DFT results

crystal & system & method & remark & result \\
\hline
amorphous SiO2 after drying, with 1.4 free OH/nm² and exposed, strained Si centers & C atom (bonded to 3 H and Hf) of intact adsorbed Hf(MeCp)2Me(OMe), θ = 0.69 nm⁻² & HSE06 ΔSCF on r2SCAN+rVV10 geometries & its lab check passed, but had no case like this; one small patch, and a learned potential made the glass; the surface is metastable, as it has a lower form & core-level C 1s binding energy (from the vacuum level of the adsorbate-free surface, calibrated to one measured line) 288.20 eV \\
bare Mo(110) & C atom (bonded to 2 H and 2 C, and to Mo of the surface) of intact adsorbed butanal, coverage 0.89 per nm² & RPBE ΔSCF on r2SCAN+rVV10 geometries & its lab check passed, but had no case like this & core-level C 1s binding energy (from the Fermi level, calibrated to one measured line) 285.10 eV \\
bare (-111) surface of monoclinic ZrO2 & C atom (bonded to 3 H and C) of intact adsorbed acetic acid, θ = 0.75 nm⁻² & PBEsol ΔSCF on r2SCAN+rVV10 geometries & its lab check passed, but had no case like this; at best metastable, as a reacted form is lower & core-level C 1s binding energy (from the vacuum level of the adsorbate-free surface, calibrated to one measured line) 290.22 eV \\
gaseous acetaldehyde (MeCHO) & C atom (bonded to H, O and C), molecule in vacuo & r2SCAN ΔSCF on r2SCAN+rVV10 geometries & - & core-level C 1s binding energy (from the vacuum level, calibrated to one measured line) 294.06 eV; core-level C 1s binding-energy shift (relative to C bonded to 4 H in gaseous CH4) 3.22 eV; initial-state part of the C 1s shift (relative to C bonded to 4 H in gaseous CH4) 3.24 eV; final-state (screening) part of the C 1s shift (relative to C bonded to 4 H in gaseous CH4) -0.02 eV \\
bare Ru(0001) & C atom (bonded to 3 H and C; one of 3 alike) of intact adsorbed GaEt3, coverage 0.99 per nm² & r2SCAN ΔSCF on r2SCAN+rVV10 geometries & its lab check passed, but had no case like this; at best metastable, as a reacted form is lower & core-level C 1s binding energy (from the Fermi level, calibrated to one measured line) 284.43 eV \\
bare (001) surface of monoclinic HfO2 & C atom (bonded to 2 C and O) of intact adsorbed acetylacetone (enol), θ = 0.95 nm⁻² & HSE06 ΔSCF on r2SCAN+rVV10 geometries & its lab check passed, but had no case like this; the surface is metastable, as it has a lower form; at best metastable, as a reacted form is lower; a bond of the surface opens & core-level C 1s binding energy (from the vacuum level of the adsorbate-free surface, calibrated to one measured line) 291.91 eV \\
adsorbate-free Ir(111) & C atom (bonded to 3 H and C) of intact adsorbed EtSH, θ = 0.98 nm⁻² & r2SCAN ΔSCF on r2SCAN+rVV10 geometries & its lab check passed, but had no case like this & core-level C 1s binding energy (from the Fermi level, calibrated to one measured line) 284.48 eV \\
(OH + H)/Si(100)-(2×1) (one pair per dimer, all OH on one side of the row) & C atom (in C2HF3O2; bonded to 2 O and C, and to Si of the surface) of reacted CF3COOH (inserted into a surface Si-Si bond), θ = 0.85 nm⁻² & r2SCAN ΔSCF on r2SCAN+rVV10 geometries & other products may be lower & core-level C 1s binding energy (from the vacuum level of the adsorbate-free surface, calibrated to one measured line) 292.29 eV \\